Calculations on Ag2O3 (Fdd2) (-1.5% uniaxial strain along [001]) with SevenNet-l3i5+D3(BJ) (machine-learned potential) yield a lowest optical phonon frequency at Γ (imaginary shown as negative) of 91.11 cm-1.
With PBEsol, we obtain for Tl$_{3}$In$_{2}$Cl$_{2}$Br$_{3}$ (No. 8) ((001) in-plane biaxial strain of +1.2%) a lowest optical phonon frequency at Γ (imaginary shown as negative) of 26.13 cm-1.